Calculated properties

DFT-r2SCAN run on C_O + H near the interface of amorphous Al2O3 on amorphous InGaZnO4, in the amorphous InGaZnO4, 0.1 Å away from interface 2 (remark: one site in one model; the passivant doesn't stay bonded at the defect; its depth differs with its charge; not checked against measurements) finished: binding energy E_b referenced to an isolated H atom, positive for a bound state, with the defect charge unchanged at +1 = 3.50 eV
DFT-HSE06 run on a Si vacancy with added H near the interface of SiO2 on the polar faces of 4H-SiC, 0.7 Å into the 4H-SiC from interface 1, the Si face, (0001), of 4H-SiC against SiO2 (remark: one site in one model; the defect moves or rebonds away from this site; includes a wider rearrangement of the stack; the passivant doesn't stay bonded at the defect; its depth differs with its charge; not checked against measurements) finished: binding energy E_b referenced to an isolated H atom, positive for a bound state, with the defect charge unchanged at +2 = 1.81 eV, H binding energy E_b (vs. free atom, positive = bound, E_F at the 4H-SiC VBM) = 2.95 eV
DFT-HSE06 run on oxygen-vacancy–hydrogen complex near the interface of m-HfO2(001) grown on a-SiO2, distance to interface 1 = 0.7 Å, in m-HfO2 (remark: one site in one model; the defect moves or rebonds away from this site; the passivant doesn't stay bonded at the defect; a nearby site is lower; a lower state of another sort isn't counted; its depth differs with its charge; not checked against measurements) finished: binding energy E_b referenced to an isolated H atom, positive for a bound state, with the defect charge unchanged at +2 = 0.30 eV
HISS run on a Ga vacancy with added H near the interface of pseudomorphic Al0.25Ga0.75N on GaN(0001), 4.2 Å into the Al0.25Ga0.75N from interface 1, the Ga face, (0001), of GaN against Al0.25Ga0.75N (remark: one site in one model; the defect moves or rebonds away from this site; not checked against measurements) finished: binding energy E_b referenced to an isolated H atom, positive for a bound state, with the defect charge unchanged at +4 = 4.66 eV, binding energy E_b referenced to an isolated H atom, positive for a bound state, with the defect charge unchanged at +3 = 4.27 eV, binding energy E_b referenced to an isolated H atom, positive for a bound state, with the defect charge unchanged at +2 = 3.84 eV, binding energy (BE) relative to gas-phase atomic H (E_F − E_VBM = 0 in GaN, positive means bound) = 4.66 eV
HISS run on near-interface Ga dangling bond (three N neighbours) with an extra H, Al2O3 on Al0.25Ga0.75N(0001), 0.8 Å from the Al2O3/Ga-face Al0.25Ga0.75N(0001) interface (interface 1), on the Al0.25Ga0.75N side (remark: one site in one model; a lower structure may be missing; the passivant doesn't stay bonded at the defect; the defect moves or rebonds away from this site; its depth differs with its charge; not checked against measurements) finished: binding energy E_b referenced to an isolated H atom, positive for a bound state, with the defect charge unchanged at +1 = 0.96 eV
HISS run on an N vacancy with added H near the interface of SiO2 on GaN(1-100), 0.5 Å into the GaN from interface 1 (remark: one site in one model; includes a wider rearrangement of the stack; its depth differs with its charge; not checked against measurements) finished: binding energy E_b referenced to an isolated H atom, positive for a bound state, with the defect charge unchanged at +2 = 3.36 eV, binding energy E_b referenced to an isolated H atom, positive for a bound state, with the defect charge unchanged at +1 = 2.29 eV
HISS run on arsenic vacancy with an added hydrogen atom near the interface of Al2O3 deposited on cation-terminated In0.5Ga0.5As(001), In0.5Ga0.5As side, 4.9 Å from interface 1, i.e. the upper (001) face of In0.5Ga0.5As with cation termination meeting Al2O3 (remark: one site in one model; not checked against measurements) finished: binding energy E_b referenced to an isolated H atom, positive for a bound state, with the defect charge unchanged at +2 = 3.29 eV
HISS run on O vacancy with added H near the Al2O3/In-terminated InP(001) interface, 0.1 Å into the amorphous Al2O3 from interface 1, the upper cation-terminated (001) face of InP against Al2O3 (remark: one site in one model; includes a wider rearrangement of the stack; the passivant doesn't stay bonded at the defect; a nearby site is lower; a lower state of another sort isn't counted; not checked against measurements) finished: binding energy with respect to free atomic hydrogen for a mid-gap Fermi level in InP (positive means favourable) = 3.63 eV
DFT-HSE06 run on C_O + H near the interface of amorphous HfO2 on amorphous In3GaZn2O8, in the amorphous In3GaZn2O8, 2.5 Å away from interface 1 (remark: one site in one model; includes a wider rearrangement of the stack; its depth differs with its charge; not checked against measurements) finished: binding energy E_b referenced to an isolated H atom, positive for a bound state, with the defect charge unchanged at +2 = 1.78 eV
HISS run on H added to a regular Si-Si bond near the interface of SiO2 on Si-strained Si0.5Ge0.5(001), at a depth of 1.6 Å in the Si0.5Ge0.5 from interface 1 (remark: one site in one model; not checked against measurements) finished: binding energy E_b referenced to an isolated H atom, positive for a bound state, with the defect charge unchanged at +1 = 2.78 eV, binding energy (BE) relative to gas-phase atomic H (E_F − E_VBM = 0 in Si0.5Ge0.5, positive means bound) = 1.48 eV, binding energy with respect to free atomic hydrogen for a mid-gap Fermi level in Si0.5Ge0.5 (positive means favourable) = 0.99 eV
HISS run on O vacancy with added H near the amorphous Hf0.5Zr0.5O2/amorphous SiO2 interface, in the amorphous Hf0.5Zr0.5O2, 0.3 Å away from interface 1 (remark: one site in one model; includes a wider rearrangement of the stack; its depth differs with its charge; not checked against measurements) finished: energy required to remove the H atom to a free atom, with the Fermi level at the CBM of amorphous Hf0.5Zr0.5O2 = 4.08 eV
DFT-HSE06 run on O on N's site with added H near the interface of Al2SiO5 on GaN(0001), 4.1 Å from the Al2SiO5/Ga-face GaN(0001) interface (interface 1), on the GaN side (remark: one site in one model; its depth differs with its charge; not checked against measurements) finished: binding energy (BE) relative to gas-phase atomic H (E_F − E_VBM = 0 in GaN, positive means bound) = 3.24 eV, binding energy with respect to free atomic hydrogen for a mid-gap Fermi level in GaN (positive means favourable) = 1.63 eV